Cu6Fe2MgGe4 in P6/mmm by r²SCAN (remark: the magnetic order is undecided) → total magnetic moment per atom 0.47 Bohr magnetons per atom
Pt3Ni4Nb2Ti in Cm by r²SCAN → total magnetic moment per atom 0.00 Bohr magnetons per atom
LiTe in P6_3/mmc by r²SCAN → total magnetic moment per atom 0.00 Bohr magnetons per atom
Ni3FeH in Pm-3m by r²SCAN → total magnetic moment per atom 0.98 Bohr magnetons per atom
Mg2BaF6 in P-31m by HSE → total magnetic moment per atom 0.00 Bohr magnetons per atom
NaLiGeF6 in P-31c by r2SCANh → total magnetic moment per atom 0.00 Bohr magnetons per atom
Ti2Cl in P-3m1 by rev-vdW-DF2 → total magnetic moment per atom 0.00 Bohr magnetons per atom
WOF3 in Immm by r2SCAN+rVV10 → total magnetic moment per atom 0.13 Bohr magnetons per atom
elpasolite RhNaK2F6 by GGA-PBE → total magnetic moment per atom 0.00 Bohr magnetons per atom
CoCs3S3 in Cmcm by r²SCAN → total magnetic moment per atom 0.00 Bohr magnetons per atom
Sn2InK in I-42d by r²SCAN → total magnetic moment per atom 0.00 Bohr magnetons per atom
thallium monosulfide in Immm by r2SCAN+rVV10 → total magnetic moment per atom 0.00 Bohr magnetons per atom
CrTiB4 in Pmma by r²SCAN (remark: the magnetic order is undecided) → total magnetic moment per atom 0.32 Bohr magnetons per atom
Cs3TaTe4 in R3c by GGA-PBE → total magnetic moment per atom 0.00 Bohr magnetons per atom
Li4SiSe4 in I-42m by r²SCAN → total magnetic moment per atom 0.00 Bohr magnetons per atom
Mn4Ni3Pd5 in Pmmm by GGA-PBE → total magnetic moment per atom 0.80 Bohr magnetons per atom